Calculated properties

ordered In$_{1.5}$Ga$_{0.5}$O$_{3}$ (R$\bar{3}$) was studied in Boltzmann equation in r²SCAN, where its coherence fraction κ$_{C}$/(κ$_{P}$ + κ$_{C}$) at 300 K from r2SCAN BTE calculations equals 5.28 %, its max/min LTC anisotropy at 300 K (DFT-r2SCAN + BTE) equals 1.19, its lattice contribution to the thermal conductivity along the least conducting axis at 300 K, calculated by solving the BTE with the r²SCAN functional equals 10.46 W/m-K, its mean relative phonon linewidth at 300 K (BTE, r2SCAN) equals 1.96 % and its average lattice thermal conductivity at 300 K (r2SCAN) equals 11.78 W/m-K.

Within r²SCANh, Ba1 Mo3 O10 (P2$_{1}$/c) (remark: without LO-TO splitting) is found to have a maximum zone-center phonon frequency (no LO-TO splitting) of 1026 cm-1.